{"compound": "V5Ge", "space_group": "No. 65", "system": "P = 10 GPa", "method": "HSE06", "calculated bandgap energy [eV]": 0.00}
{"compound": "Na2TeI6", "space_group": "P-31m", "method": "HSE06+D3", "calculated bandgap energy [eV]": 2.67}
{"compound": "Ba2SnO4", "space_group": "No. 70", "method": "HSE06", "calculated bandgap energy [eV]": 4.28}
{"compound": "AlPS4", "space_group": "I-4", "system": "-3% biaxial strain in the (001) plane", "method": "r²SCAN", "calculated bandgap energy [eV]": 2.71}
{"compound": "KCa2InBr6", "space_group": "R3", "system": "on the lattice of KSr2InBr6", "method": "B1WC", "calculated bandgap energy [eV]": 4.68}
{"compound": "AgAlSnTe4", "space_group": "I-4", "method": "DSH", "calculated bandgap energy [eV]": 1.48}
{"compound": "IrRh2Al3", "space_group": "No. 123", "method": "PBEsol", "calculated bandgap energy [eV]": 0.00}
{"compound": "Au2AgZn4", "space_group": "No. 166", "system": "in the unit cell of Au2CuZn4", "method": "HSE06", "calculated bandgap energy [eV]": 0.00}